Computed values

Formula	System	Method	Remark	Smallest bond length d(O–Mo) [Å]	O-Mo bond length (max) [Å]	Surface–adsorbate O–W bond length [Å]
Mo(110) with one threefold-site O atom per two top-layer Mo atoms (2×1 periodicity)	surface O atom (bonded to 3 Mo, and to W of the adsorbate; 0.1 Å above the adsorbate-free surface's top heavy atom; one of 2 alike) beside the adsorbed product of the step WF6 → WF5* + F*, coverage 0.89 per nm²	r²SCAN+rVV10	the product may have lower forms	2.10	2.14	2.05